Within r2SCAN meta-GGA, orthorhombic LaYMgO4 (Pnma, No. 62) is found to have a net magnetic moment of 0.00 μB/atom.
monoclinic Hf2PNS (P21/m, No. 11) was studied in r2SCAN+rVV10, where its net magnetic moment equals 0.00 μB/atom.
Li3MnN2 (Ibam) was studied in r2SCAN meta-GGA, where its net magnetic moment equals 0.17 μB/atom.
Within r2SCAN meta-GGA, trigonal MnRu2Al3 (P-3m1, No. 164) is found to have a net magnetic moment of 0.00 μB/atom.
Within r2SCAN meta-GGA, tetragonal Fe2Co4AlSi (P4/mmm, No. 123) is found to have a net magnetic moment of 1.38 μB/atom. In experiments on Co2FeAl0.5Si0.5 (alloy, Heusler, Fm-3m), the saturation moment per atom is 1.38 μB (epitaxial film, SQUID magnetometry).
Within r2SCAN meta-GGA, tetragonal Zr2Ga (I4/mcm, No. 140) is found to have a net magnetic moment of 0.00 μB/atom.
Within r2SCAN meta-GGA, orthorhombic WMo2Ni3Si3 (Pnma, No. 62) is found to have a net magnetic moment of 0.00 μB/atom.
Within r2SCAN meta-GGA, VNiC (P-3) (remark: the magnetic order is undecided) is found to have a net magnetic moment of 0.21 μB/atom.
Within r2SCAN+rVV10, orthorhombic GeBPO5 (Pna21, No. 33) is found to have a net magnetic moment of 0.00 μB/atom.
Within r2SCAN meta-GGA, rhombohedral HfZr2C (R-3m, No. 166) is found to have a net magnetic moment of 0.00 μB/atom.
monoclinic Mg3SbP (C2/m, No. 12) was studied in r2SCAN+rVV10, where its net magnetic moment equals 0.00 μB/atom.
Within r2SCAN meta-GGA, orthorhombic NiMnTi2N4 (Cmmm, No. 65) is found to have a net magnetic moment of 0.00 μB/atom.
hexagonal U2CoIr3 (P63/mmc, No. 194) was studied in r2SCAN meta-GGA, where its net magnetic moment equals 0.32 μB/atom.
Within r2SCAN meta-GGA, HfTaFe6 (P-6m2) is found to have a net magnetic moment of 1.56 μB/atom.
Within r2SCAN+U, tetragonal lithium nickel dioxide (I41/a, No. 88) is found to have a net magnetic moment of 0.00 μB/atom.
tetragonal FeHfZrS5 (P4/nmm, No. 129) was studied in r2SCAN+rVV10, where its net magnetic moment equals 0.04 μB/atom.
Within r2SCAN meta-GGA, Zn5N3 (C2/m) is found to have a net magnetic moment of 0.00 μB/atom.
triclinic In2Ge3N4 (P-1, No. 2) was studied in r2SCAN meta-GGA, where its net magnetic moment equals 0.00 μB/atom.
tetragonal Ti2Zn3Sn (I41md, No. 109) was studied in r2SCAN meta-GGA, where its net magnetic moment equals 0.00 μB/atom.
Within r2SCAN meta-GGA, monoclinic La3Sc2AlO9 (P21/c, No. 14) is found to have a net magnetic moment of 0.00 μB/atom.
Within r2SCAN meta-GGA, TaBe2C2 (P-3m1) is found to have a net magnetic moment of 0.00 μB/atom.
Within r2SCAN meta-GGA, tetragonal HfZr2O6 (I41/amd, No. 141) is found to have a net magnetic moment of 0.00 μB/atom.
orthorhombic NaCaCuCl4 (Pnma, No. 62) was studied in r2SCAN meta-GGA, where its net magnetic moment equals 0.00 μB/atom.
trigonal InGaS (P-3m1, No. 164) was studied in r2SCAN+rVV10, where its net magnetic moment equals 0.00 μB/atom.
GeMoO4 (P213) was studied in r2SCAN meta-GGA, where its net magnetic moment equals 0.00 μB/atom.
tetragonal BaVC (P4/nmm, No. 129) was studied in r2SCAN meta-GGA, where its net magnetic moment equals 0.02 μB/atom.
Within r2SCAN meta-GGA, orthorhombic AuTaO4 (Pmma, No. 51) is found to have a net magnetic moment of 0.00 μB/atom.
AuNbSbTe4 (Cmcm) was studied in r2SCAN+rVV10, where its net magnetic moment equals 0.00 μB/atom.
Within r2SCAN meta-GGA, tetragonal molybdenum nickel boride (P4/mbm, No. 127) is found to have a net magnetic moment of 0.00 μB/atom.
SrSc2TiS6 (P-31m) was studied in r2SCAN meta-GGA, where its net magnetic moment equals 0.00 μB/atom.
Within r2SCAN+U, cubic LiBeTiF7 (P213, No. 198) is found to have a net magnetic moment of 0.00 μB/atom.
hexagonal RhInSb2 (P63/mmc, No. 194) was studied in r2SCAN+rVV10, where its net magnetic moment equals 0.00 μB/atom.